Cd₇S₃SeTe₃ (R3m, rhombohedral) by HSE06 hybrid DFT -> calculated minimum direct energy gap 0.756 eV, orientationally averaged effective hole mass (harmonic average) 0.312 m_0
Pt₄VMnNb₂ (Cmmm, orthorhombic) by MS-B86bl -> magnetization M 0.45 μ_B/atom
TlHIBr (Ima2, orthorhombic) by rVV10 -> cell volume per atom 30.8 Å3/atom
RhKO₂ (R3m, rhombohedral) by TASK -> orientationally averaged effective hole mass (harmonic average) 5.833 m_0
IrLiRb₂F₆ (Fm3̄m, cubic) by DFT (PBEsol) -> lowest optical phonon frequency at Γ (imaginary shown as negative) 92.89 cm^-1
BaCa5Sr2Ta4O18 (P-6) by r2SCAN meta-GGA (remark: doubtful: the cell and its end members may not have kept one structure) -> mixing energy relative to Ba₃SrTa₂O₉ and Ca₃SrTa₂O₉ in the P63/m structure -2.401 meV atom⁻¹
Ni₄LaSr (F4̄3m, cubic) by PET-OMat-S (machine-learned potential) (remark: without LO-TO splitting) -> maximum zone-center phonon frequency (no LO-TO splitting) 195 cm^-1
Zn₂MgSSe₂ (P3m1, trigonal) by r2SCAN meta-GGA -> heat of formation -0.88 eV atom⁻¹
Ni₂RuFeY₄ (I4/mmm, tetragonal), (110) plane strained biaxially by -2.25%, remaining dimensions unchanged by r2SCAN meta-GGA -> density of states within about 0.2 eV of the Fermi energy 0.381 states/eV per atom, E_strain 14.87 meV atom⁻¹, average in-plane stress (tensile positive) -5.852 GPa
KO (P6₃/mmc, hexagonal) by r2SCAN meta-GGA -> calculated density 2.595 g/cc, average nearest-neighbour interatomic distance 2.131 angstrom, length of lattice vector a 4.305 angstrom, lattice parameter c 8.786 angstrom, mean bond length between the K site and its 6 nearest neighbours 2.734 angstrom [measured: KO (Cmce): density 2.4 g/cm³]
Ni₄PdSc (F4̄3m, cubic), uniaxial [110] strain of -3% by HSE06 hybrid DFT -> density of states within about 0.2 eV of the Fermi energy 0.736 states/eV per atom, E_strain 7.356 meV atom⁻¹, uniaxial tensile stress (negative in compression) -6.688 GPa
Zn3Ru (P63/mmc) by PBEsol+DMFT -> long-time d-shell moment in the paramagnet (maximum over sites) 0.082 μB, largest instantaneous d-shell magnetic moment 1.303 μB, quasiparticle mass enhancement factor m*/m_b 1.134
GaRhZr₄ (I422, tetragonal) by vdW-DF-C09 -> cell volume per atom 19.4 Å3/atom
chalcopyrite-type CuPN₂ by DFT-LDA -> lowest optical phonon frequency at Γ (imaginary shown as negative) 127.0 cm^-1, one-third of the trace of the high-frequency dielectric tensor 6.678, isotropically averaged refractive index n(λ → ∞) 2.584, extraordinary minus ordinary refractive index -0.034
VHf₂N₃ (Immm, orthorhombic) by DFT (PBEsol) -> cell volume per atom 10.6 Å3/atom
Ti6PdCd (Pm-3) by DFT (PBEsol) -> calculated E_g 0.00 eV